With RPBE+D4, we obtain for diffusion of the Si vacancy along the coincidence interface of tetragonal MoSi2(110) with two sheets of graphene (4:13 coincidence cell, 13.9° rotation, graphene strained 2.1% and 1.8%) (remark: the same calculation in r2SCAN missed its lab check; an idealized interface) a migration barrier in the easiest direction minus the bulk's, plus the segregation energy of -1.73 eV.